Computed values

When SnC3Si6 in Cm, monoclinic is calculated with PET-OMAD-S (machine-learned potential) (remark: doubtful: the cell and its end members may not have kept one structure), the E_mix (ref. Sn2Si3 and C2Si3, both Cm) is -64.56 meV/atom.

When half-Heusler TiIrSb in F-43m is calculated with PBEsol+DMFT, the largest screened d-shell local moment in the paramagnetic phase is 0.031 μ_B and the largest instantaneous d-shell magnetic moment is 1.566 μ_B.

When rhombohedral KNbO3 (ε_biax = -2% in the (11-20) plane) is calculated with AM05, the energy relative to the unstrained structure is 8.795 meV/atom and the direction-averaged in-plane stress σ_ip (positive for tension) is -5.284 GPa.

When IrAl7 in Cmmm, orthorhombic is calculated with PBEsol (remark: without LO-TO splitting), the highest phonon wavenumber at q = 0 (without LO–TO splitting) is 378 cm-1.

We ran r2SCAN+SOC on CuPt4 in I4/m, tetragonal (ε_biax = -0.8% in the (001) plane) and found that its mean atomic volume is 14.6 Å³ per atom.

When InBNP in P3m1, trigonal (at 10 GPa) is calculated with vdW-DF-cx, the mean atomic volume is 12.9 Å³ per atom.

When Sn3GeS2Se6 in P3m1 (-1.6% biaxial strain in the (0001) plane) is calculated with rVV10, the energy relative to the unstrained structure is 4.549 meV/atom and the direction-averaged in-plane stress σ_ip (positive for tension) is -1.843 GPa.

When Ga3AlN2As2 in R3m is calculated with PBEsol, the mean atomic volume is 16.6 Å³ per atom.

When Ga2In2As2PSb in P2, monoclinic is calculated with LDA (remark: doubtful: it includes the strain energy of another functional's geometry), the formation enthalpy is -0.18 eV per atom.

We ran PBEsol on TaRhNi2 in I-4m2, tetragonal and found that its N(E) within ~0.2 eV of E_F is 0.786 states/eV per atom, its ⟨v_F⟩ is 2.727 10⁵ m/s, its G_H is 101.8 GPa, its VRH Young's modulus is 269.7 GPa, its elastic stiffness constant C11 is 329.0 GPa and its elastic stiffness constant C12 is 221.6 GPa.

When SnTeSe4 in C2/m, monoclinic is calculated with r2SCAN+D3(BJ), the formation enthalpy is -0.21 eV per atom.

We ran r2SCAN on LaCN2F in Cmcm, orthorhombic and found that its theoretical E_gap is 3.13 eV.

When Zn4Se2STe in Pm is calculated with rVV10, the G_H is 15.77 GPa, the VRH Young's modulus is 39.36 GPa, the largest normal-mode wavenumber at the simulation cell's Brillouin-zone center is 270.2 cm-1, the E_mix (ref. Zn4Se3Te and Zn4S3Te, both Pmm2) is 2.470 meV/atom and the ν_H is 0.248.

When HfTi4VN6 in P3m1, trigonal is calculated with N12, the formation enthalpy is -1.51 eV per atom.

When WTiSi3C5 in P3m1, trigonal (-0.8% uniaxial deformation along [11-20]) is calculated with PBEsol+SOC (remark: doubtful: the cells may differ in a second way, such as a distortion that only some of them made, so their differences needn't come from the stated change), the N(E) within ~0.2 eV of E_F is 0.266 states/eV per atom.

When BC8 Si (+1.5% uniaxial deformation along [001]) is calculated with PBEsol (remark: doubtful: differences from other cells or methods may come from unequal k-meshes, smearings or other settings), the lowest q = 0 optical phonon frequency ν_opt (minus sign if imaginary) is 149.7 cm-1.

When GaIn6P2As5 in R3m, rhombohedral is calculated with HISS, the theoretical E_gap is 0.85 eV.

When Sc2PdAg in Fm-3m, cubic is calculated with PET-OMAD-S (machine-learned potential), the mean atomic volume is 18.3 Å³ per atom.

We ran PBEsol on MoAg2Cu in I4/mmm, tetragonal and found that its formation enthalpy is 0.63 eV per atom.

We ran r2SCAN+rVV10 on In2Si4O11 in P-1, triclinic (remark: doubtful) and found that its hole effective mass (harmonic mean over directions) is 6.490 m₀.

When BaSr2SnN in P4/mmm is calculated with HSE06, the theoretical E_gap is 0.00 eV.

We ran HSE06 on Ti6C in P-31m (on the lattice of Ti6N) and found that its N(E) within ~0.2 eV of E_F is 0.318 states/eV per atom.

We ran PBEsol on Ti4TaMo3Al2 in P4mm, tetragonal and found that its elastic stiffness constant C33 is 228.8 GPa, its elastic stiffness constant C44 is 36.69 GPa, its ν_H is 0.353, its v_L (polycrystal) is 5.489 km s⁻¹, its polycrystalline transverse sound velocity is 2.619 km s⁻¹ and its Debye temperature derived from elastic moduli is 349.4 K.

We ran r2SCAN on Hf4GaSi in I422 and found that its crystal density is 11.78 g/cm³, its nearest-neighbor distance averaged over all atoms is 2.753 Å, its a-axis lattice constant is 6.619 Å, its cell parameter along the c axis is 5.224 Å and its ⟨d⟩ from the Hf site to its 15 NNs is 3.198 Å.